Simulation summary

Task: estimate the HSE06 hybrid DFT result for Zr₆In₂N (P4/mmm, no. 123).
Answer: electronic DOS in a window of about ±0.2 eV centered on the Fermi energy 0.672 states/eV per atom

Q: What does HSE06 hybrid DFT give for CaMgSb (I4/mmm, no. 139)?
A: The electronic DOS in a window of about ±0.2 eV centered on the Fermi energy is 0.177 states/eV per atom.

Q: What does r2SCAN meta-GGA give for NbW₂AgAl₅ (C2, no. 5)?
A: The electronic DOS in a window of about ±0.2 eV centered on the Fermi energy is 0.503 states/eV per atom.

Task: estimate the PBEsol+SOC result for Co₂Pt₂PdNi (P4mm, no. 99).
Answer: electronic DOS in a window of about ±0.2 eV centered on the Fermi energy 1.143 states/eV per atom, maximum atom-resolved spin moment 1.872 μB and maximum absolute m_orb over all atomic sites 0.093 μB

Q: What does SCAN+rVV10 give for GeSb3 (R-3m) (on the lattice of SnSb3)?
A: The electronic DOS in a window of about ±0.2 eV centered on the Fermi energy is 0.536 states/eV per atom.

Task: estimate the r2SCAN meta-GGA result for NiAl₃ (Pmmm, no. 47).
Answer: electronic DOS in a window of about ±0.2 eV centered on the Fermi energy 0.387 states/eV per atom and average Fermi velocity 7.535 10⁵ m/s

Q: What does OFR2 give for ordered Ge₀.₅SiSn₀.₅C (I4̄m2, no. 119)?
A: The electronic DOS in a window of about ±0.2 eV centered on the Fermi energy is 0.103 states/eV per atom.

Task: estimate the HSE06 hybrid DFT result for ZrCrSe₄ (P2/m, no. 10).
Answer: electronic DOS in a window of about ±0.2 eV centered on the Fermi energy 0.308 states/eV per atom, spin polarization P close to the Fermi level 38.00 % and maximum atom-resolved spin moment 3.083 μB

Task: estimate the AM05 result for V₃Zn (Pm3̄m, no. 221) (in the V₃Ag lattice).
Answer: electronic DOS in a window of about ±0.2 eV centered on the Fermi energy 1.472 states/eV per atom, average Fermi velocity 2.336 10⁵ m/s, spin polarization P close to the Fermi level -4.67 % and maximum atom-resolved spin moment 0.271 μB

Task: estimate the SCAN result for VB4 (Immm).
Answer: electronic DOS in a window of about ±0.2 eV centered on the Fermi energy 0.317 states/eV per atom

Q: What does PBEsol+SOC give for Ba2UCoO6 (Fm-3m) (remark: doubtful)?
A: The electronic DOS in a window of about ±0.2 eV centered on the Fermi energy is 0.570 states/eV per atom.

Q: What does r2SCAN meta-GGA give for Ti₅Se₄ (I4/m, no. 87) (pressure: 5 GPa)?
A: The electronic DOS in a window of about ±0.2 eV centered on the Fermi energy is 0.660 states/eV per atom.